First-principles data

formula, case, theory, remark, result
BH3* → BH2* + H* on Mo(321) precovered with 6.3 I/nm², 1.11 nm² of surface per periodic cell, harmonic transition-state theory on RPBE//rev-vdW-DF2, -, "200 °C forward rate constant, log10(k/s⁻¹) 9.1; 300 °C forward rate constant, log10(k/s⁻¹) 9.9; 400 °C forward rate constant, log10(k/s⁻¹) 10.4; log10 kb (s⁻¹ per site, unit coverages) at 300 °C 6.2"
reaction Ir(acac)(CO)2* + H* → Ir(CO)2* + Hacac* on Ir(211) precovered with 5.5 H per nm², "1.82 nm² cell, Hacac: acetylacetone (enol), acac: acetylacetonate", harmonic transition-state theory on optB88-vdW//rev-vdW-DF2, "the same calculation in rev-vdW-DF2 missed its lab check on clean surfaces' barriers; an adsorbed state may be short-lived; the barrier may be too low, as DFT didn't follow the whole path; DFT didn't follow the whole path; may be too fast, as any rise to the separated fragments isn't counted", log10 of the forward rate constant in site⁻¹ s⁻¹ at 200 °C and unit coverages 2.2; log10 of the forward rate constant in site⁻¹ s⁻¹ at 300 °C and unit coverages 4.1; log10 of the forward rate constant in site⁻¹ s⁻¹ at 400 °C and unit coverages 5.5
the reaction Al(hfac)(CH3)2* → Al(hfac)(CH3)* + CH3* on Rh(100), hfac: hexafluoroacetylacetonate, harmonic transition-state theory on rev-vdW-DF2, this method missed its lab check on barriers, "200 °C forward rate constant, log10(k/s⁻¹) 12.6; 300 °C forward rate constant, log10(k/s⁻¹) 12.7; 400 °C forward rate constant, log10(k/s⁻¹) 12.8; log10 kb (s⁻¹ per site, unit coverages) at 300 °C 5.6; log10 of the fraction of gas-phase collisions with the surface that lead to reaction at 300 °C 0.0"
decomposition of surface-bound RuCl4 to surface-bound RuCl3 and Cl on Ru(0001) already carrying 5.9 Cl adatoms per nm², simulation cell of 1.02 nm² in the surface plane, harmonic transition-state theory on rev-vdW-DF2, "this method missed its lab check on clean surfaces' barriers; an adsorbed state may be short-lived; the barrier may be too high, as the path starts above the reactants' lowest state; only an estimate, as no saddle converged; may be too fast, as any rise to the separated fragments isn't counted", "200 °C forward rate constant, log10(k/s⁻¹) 7.5; 300 °C forward rate constant, log10(k/s⁻¹) 8.4; 400 °C forward rate constant, log10(k/s⁻¹) 9.1"